{"compound": "amorphous In-Ga-Zn oxide (In:Ga:Zn = 1:4:1)", "system": "Ga atom (bonded to 4 O; 3.88 Å from the defect) at interstitial H (charge -1; as H on metal; nearest metals In at 1.9 Å, In at 2.1 Å, Ga at 2.8 Å, In at 3.0 Å and Ga at 3.0 Å)", "method": "r2SCAN", "remark": "not checked against measurements; a learned potential made the glass; usually not the lowest form at this charge; without the cell's charged background, about 0.2 eV higher per unit of positive charge; with the core hole its sign may differ", "Ga 1s BE shift (initial state only) vs. mean Ga BE of the defect-free film [eV]": -0.04, "ΔE_B(Ga 1s, initial state) with respect to the same site in the defect-free cell [eV]": 0.08}
{"compound": "amorphous indium-gallium oxide (1:2 In:Ga)", "system": "Ga atom (bonded to 6 O; to 5 O without the defect; 3.01 Å from the defect) at an O vacancy holding one H (charge +1; as H on metal; the missing O was bonded to 1 In and 2 Ga; nearest metals Ga at 1.8 Å, Ga at 1.9 Å, In at 2.1 Å, Ga at 3.0 Å and Ga at 3.3 Å)", "method": "r2SCAN", "remark": "not checked against measurements; a learned potential made the glass; without the cell's charged background, about 0.2 eV higher per unit of positive charge; with the core hole its sign may differ", "Ga 1s BE shift (initial state only) vs. mean Ga BE of the defect-free film [eV]": -0.17, "ΔE_B(Ga 1s, initial state) with respect to the same site in the defect-free cell [eV]": -0.19}
{"compound": "amorphous multicomponent oxide with In, Ga and Zn cations in a mole ratio of 4:1:1", "system": "Ga atom (bonded to 4 O; 3.76 Å from the defect) at an O vacancy holding one H (charge -1; as H on metal; the missing O was bonded to 3 In; nearest metals In at 1.4 Å, In at 2.2 Å, In at 2.6 Å, In at 3.6 Å and Ga at 3.8 Å)", "method": "r2SCAN", "remark": "not checked against measurements; a learned potential made the glass; metals trap two of the electrons, and in HSE06 such forms are almost never as stable as charge +1; includes a lasting rearrangement of the glass; without the cell's charged background, about 0.2 eV higher per unit of positive charge; with the core hole its sign may differ", "Ga 1s BE shift (initial state only) vs. mean Ga BE of the defect-free film [eV]": 0.03, "ΔE_B(Ga 1s, initial state) with respect to the same site in the defect-free cell [eV]": -0.10}
{"compound": "amorphous Ga-Zn oxide (Ga:Zn = 1:1)", "system": "Ga atom (bonded to 4 O; 3.96 Å from the defect) at interstitial H (charge -1; as a hydroxyl; nearest metals Zn at 2.2 Å, Zn at 2.3 Å, Ga at 2.4 Å, Ga at 2.5 Å and Zn at 2.6 Å)", "method": "r2SCAN", "remark": "not checked against measurements; a learned potential made the glass; metals trap two of the electrons; includes a lasting rearrangement of the glass; without the cell's charged background, about 0.2 eV higher per unit of positive charge; with the core hole its sign may differ", "Ga 1s BE shift (initial state only) vs. mean Ga BE of the defect-free film [eV]": 0.23, "ΔE_B(Ga 1s, initial state) with respect to the same site in the defect-free cell [eV]": -0.03}
{"compound": "amorphous gallium-zinc oxide (5:1 Ga:Zn)", "system": "Ga atom (bonded to 4 O; 3.46 Å from the defect) at an O vacancy (charge +2; the missing O was bonded to 2 Ga and 1 Zn; nearest metals Ga at 2.1 Å, Ga at 2.5 Å, Zn at 2.6 Å, Ga at 2.9 Å and Ga at 3.3 Å)", "method": "r2SCAN", "remark": "not checked against measurements; a learned potential made the glass; includes a lasting rearrangement of the glass; without the cell's charged background, about 0.2 eV higher per unit of positive charge; with the core hole its sign may differ", "Ga 1s BE shift (initial state only) vs. mean Ga BE of the defect-free film [eV]": 0.15, "ΔE_B(Ga 1s, initial state) with respect to the same site in the defect-free cell [eV]": 0.29}
{"compound": "amorphous Ga-Zn oxide (Ga:Zn = 2:1)", "system": "Ga atom (bonded to 4 O; 2.95 Å from the defect) at an O vacancy holding one H (charge -1; as H on metal; the missing O was bonded to 2 Ga and 1 Zn; nearest metals Ga at 1.4 Å, Zn at 1.8 Å, Ga at 2.2 Å, Ga at 3.1 Å and Ga at 3.2 Å)", "method": "r2SCAN", "remark": "not checked against measurements; a learned potential made the glass; metals trap two of the electrons; without the cell's charged background, about 0.2 eV higher per unit of positive charge; with the core hole its sign may differ", "Ga 1s BE shift (initial state only) vs. mean Ga BE of the defect-free film [eV]": -0.04, "ΔE_B(Ga 1s, initial state) with respect to the same site in the defect-free cell [eV]": 0.07}
{"compound": "amorphous In-Ga-Zn oxide (In:Ga:Zn = 3:1:1)", "system": "Ga atom (bonded to 4 O; to 5 O without the defect; 3.26 Å from the defect) at interstitial H (charge +1; as a hydroxyl; nearest metals Zn at 2.3 Å, Zn at 2.5 Å, In at 2.6 Å, In at 2.8 Å and In at 2.8 Å)", "method": "r2SCAN", "remark": "not checked against measurements; a learned potential made the glass; includes a lasting rearrangement of the glass; without the cell's charged background, about 0.2 eV higher per unit of positive charge; with the core hole its sign may differ", "Ga 1s BE shift (initial state only) vs. mean Ga BE of the defect-free film [eV]": 0.20, "ΔE_B(Ga 1s, initial state) with respect to the same site in the defect-free cell [eV]": 0.19}
{"compound": "amorphous multicomponent oxide with In, Ga and Zn cations in a mole ratio of 2:1:1", "system": "Ga atom (bonded to 4 O; 2.25 Å from the defect) at interstitial H (charge -1; as a hydroxyl; nearest metals Ga at 2.2 Å, Zn at 2.3 Å, In at 2.4 Å, In at 3.0 Å and In at 3.0 Å)", "method": "r2SCAN", "remark": "not checked against measurements; a learned potential made the glass; it may ionize in a larger cell; metals trap two of the electrons, and in HSE06 such forms are almost never as stable as charge +1; without the cell's charged background, about 0.2 eV higher per unit of positive charge; with the core hole its sign may differ", "Ga 1s BE shift (initial state only) vs. mean Ga BE of the defect-free film [eV]": 0.01, "ΔE_B(Ga 1s, initial state) with respect to the same site in the defect-free cell [eV]": 0.02}
{"compound": "amorphous multicomponent oxide with In, Ga and Zn cations in a mole ratio of 10:1:1", "system": "Ga atom (bonded to 4 O; to 5 O without the defect; 3.02 Å from the defect) at interstitial H (charge -1; as H on metal; nearest metals In at 1.7 Å, Zn at 2.2 Å, Ga at 3.0 Å, In at 3.1 Å and In at 3.5 Å)", "method": "r2SCAN", "remark": "not checked against measurements; a learned potential made the glass; usually not the lowest form at this charge; includes a lasting rearrangement of the glass; without the cell's charged background, about 0.2 eV higher per unit of positive charge; with the core hole its sign may differ", "Ga 1s BE shift (initial state only) vs. mean Ga BE of the defect-free film [eV]": -0.34, "ΔE_B(Ga 1s, initial state) with respect to the same site in the defect-free cell [eV]": 0.03}
{"compound": "non-crystalline InGaZnO4", "system": "Ga atom (bonded to 4 O; 3.86 Å from the defect) at an O vacancy (charge +2; the missing O was bonded to 1 In and 2 Zn; nearest metals Zn at 2.0 Å, In at 2.2 Å, Zn at 2.4 Å, Ga at 2.7 Å and Ga at 2.7 Å)", "method": "r2SCAN", "remark": "not checked against measurements; a learned potential made the glass; without the cell's charged background, about 0.2 eV higher per unit of positive charge; with the core hole its sign may differ", "Ga 1s BE shift (initial state only) vs. mean Ga BE of the defect-free film [eV]": 0.33, "ΔE_B(Ga 1s, initial state) with respect to the same site in the defect-free cell [eV]": -0.06}
{"compound": "amorphous In-Ga oxide (In:Ga = 2:1)", "system": "Ga atom (bonded to 5 O; 3.12 Å from the defect) at an O vacancy holding one H (charge -1; as H on metal; the missing O was bonded to 1 In and 2 Ga; nearest metals Ga at 1.7 Å, Ga at 1.9 Å, In at 1.9 Å, In at 3.2 Å and In at 3.3 Å)", "method": "r2SCAN", "remark": "not checked against measurements; a learned potential made the glass; it may ionize in a larger cell; metals trap two of the electrons, and in HSE06 such forms are almost never as stable as charge +1; without the cell's charged background, about 0.2 eV higher per unit of positive charge; with the core hole its sign may differ", "Ga 1s BE shift (initial state only) vs. mean Ga BE of the defect-free film [eV]": 0.02, "ΔE_B(Ga 1s, initial state) with respect to the same site in the defect-free cell [eV]": -0.01}
{"compound": "amorphous indium-gallium oxide (1:1 In:Ga)", "system": "Ga atom (neighbours O at 1.84, 1.85 and 1.87 Å; H at 1.65 Å; nearest metal Ga at 2.98 Å; 1.65 Å from the defect) at an O vacancy holding two H (charge 0; as two H on metals; the missing O was bonded to 3 Ga; nearest metals Ga at 1.6 Å, Ga at 2.1 Å, Ga at 2.4 Å, In at 3.3 Å and Ga at 3.4 Å)", "method": "r2SCAN", "remark": "not checked against measurements; a learned potential made the glass; includes a lasting rearrangement of the glass; with the core hole its sign may differ", "Ga 1s BE shift (initial state only) vs. mean Ga BE of the defect-free film [eV]": 0.42, "ΔE_B(Ga 1s, initial state) with respect to the same site in the defect-free cell [eV]": 0.34}